Calculated properties

According to DFT (r2SCAN), BaPd3Ge [Imma] has a C44 of 29.5 GPa, a C55 of 45.8 GPa and a C66 of 22.8 GPa.
At the DFT (r2SCAN) level, Pd2CuIn4 [R-3m] shows a C11 of 92.3 GPa, a C12 of 80.9 GPa, a C13 of 74.7 GPa, a C33 of 122 GPa, a C44 of 29.2 GPa and a C14 of 1.6 GPa.
According to DFT (r2SCAN), Cu8ZnIn3 [R3m] has a bare Drude plasma energy of 6.97 eV, an energy of the lowest-lying plasmon of 12.36 eV, a −ε′/ε″ (633 nm) of 0.82, a total solar absorptance of an opaque surface of 27 %, a luminous transmittance of a 10 nm thick film of 20 % and a hyperbolic window width of 0.00 eV.
At the DFT (r2SCAN) level, Co4Ir [Imma] shows a magnetic moment of 1.68 μB/atom.
At the r2SCAN+rVV10 level, Na3NdEr2Se6 [C2/m] shows an electron effective mass m_n* (density of states) of 1.3 m_0, a CB effective density of states at 300 K of 3.7e+19 cm^-3, an energy separation between the two lowest conduction bands of 0.36 eV, an effective mass (holes) of 0.81 m_0, a hole density-of-states effective mass of 1.5 m_0 and a valence-band effective DOS at 300 K of 4.5e+19 cm^-3.
According to r2SCAN+rVV10, TiAsTe4 [C2/m] has a ⟨q_Bader⟩(Ti) of 1.49 e, a ⟨q_Bader⟩(As) of 0.18 e and a ⟨q_Bader⟩(Te) of -0.42 e.
At the r2SCAN+rVV10 level, Ba3ScAs3 [P21/c] shows a C46 of 1.3 GPa.
At the DFT (r2SCAN) level, Ca2Pd3InGa4 [P-4m2] shows a hyperbolic window width of 0.00 eV and a mean imaginary part of the interband dielectric function from 800 to 2500 nm of 37.
At the DFT (r2SCAN) level, Mg2Pt3Cu [Cmmm] shows a perceptual lightness L* of 80, a redness (a*) of 0.00, a CIELAB b* of 3 and a CIELAB chroma of 3.
According to DFT (r2SCAN), Ca4RhP [P4/mmm] has a ⟨q_Bader⟩(Ca) of 1.27 e, a ⟨q_Bader⟩(Rh) of -2.84 e and a ⟨q_Bader⟩(P) of -2.25 e.
According to DFT (r2SCAN), CeNiAsH2 [P63/mmc] has a formation energy of -0.82 eV/atom.
According to r2SCAN+rVV10, TiSe2 [P63mc] has a perceptual lightness L* of 64, a redness (a*) of 16, a CIELAB b* of 7 and a CIELAB chroma of 17.
At the DFT (r2SCAN) level, Na3Li2IO6 [C2/m] shows an I–O nearest-neighbor distance of 1.89 angstrom, a Li–O nearest-neighbor distance of 2.00 angstrom and a Na–O nearest-neighbor distance of 2.35 angstrom.
At the DFT (r2SCAN) level, Ta3VRu4 [Pmmm] shows a relative change in magnetic moment per unit volumetric strain, (dM/M)/(dV/V) of 1.59 and a hydrostatic bulk modulus of 249 GPa.
According to DFT (r2SCAN), KSb4F13 [I-4] has a modulus of rigidity (G) of 11.3 GPa, a tensile modulus of 29.1 GPa, a Poisson's ratio σ of 0.28, a mass density of 4.42 g/cm3, a hydrostatic bulk modulus of 22.1 GPa and a universal anisotropy index (5G_V/G_R + K_V/K_R − 6) of 0.36. In the lab, it shows a density of 4.32 g/cm³ (measured density).
At the DFT (r2SCAN) level, Ti3CSbN [P-3m1] shows a perceptual lightness L* of 78, a redness (a*) of 6, a CIELAB b* of 10 and a CIELAB chroma of 12.
At the DFT (r2SCAN) level, Zr3Sn [Pmmn] shows a Bader volume averaged over Zr sites of 20.0 Å3 and a Bader volume averaged over Sn sites of 29.7 Å3.
At the DFT (r2SCAN) level, CaMg2Au4Ga [R-3m] shows an Au–Ga nearest-neighbor distance of 2.65 angstrom, a Mg–Au nearest-neighbor distance of 2.75 angstrom and a Ca–Au nearest-neighbor distance of 3.11 angstrom.
At the r2SCAN+rVV10 level, PoS2 [C2/m] shows a b-axis hole effective mass of 0.23 m_0, a m_h* (12° from c) of 0.30 m_0 and an effective hole mass along a direction tilted 12° from the normal to the b–c plane of 0.99 m_0.
At the DFT (r2SCAN) level, Rb2CaZn3F12 [R-3m] shows a site-projected magnetic moment of Zn of 0.23 Bohr magnetons.
At the r2SCAN+U level, MnRh2TeO8 [P2/m] shows a calculated band gap of 0.00 eV.
At the DFT (r2SCAN) level, Y4ZnSn3 [Pmm2] shows a tin 5p occupation number per atom of 3.1 and a barycentre of the filled part of the Sn 5p band referenced to the Fermi energy of -2.38 eV.
At the DFT (r2SCAN) level, SrCa2GeO [P4/mmm] shows a germanium 4s occupation number per atom of 1.7, a barycentre of the filled part of the Ge 4s band referenced to the Fermi energy of -7.85 eV, a germanium 4p occupation number per atom of 4.4, a barycentre of the filled part of the Ge 4p band referenced to the Fermi energy of -1.65 eV, an oxygen 2p occupation number per atom of 5.4 and a barycentre of the filled part of the O 2p band referenced to the Fermi energy of -5.17 eV.
At the r2SCAN+rVV10 level, NaAg5Br8 [I-4] shows a bare Drude plasma energy of 1.70 eV, a lowest principal unscreened plasma frequency of 1.18 eV, an energy of the lowest-lying plasmon of 1.52 eV, an above-plasmon transparency window width of 0.00 eV, a total solar absorptance of an opaque surface of 77 % and a luminous transmittance of a 10 nm thick film of 91 %.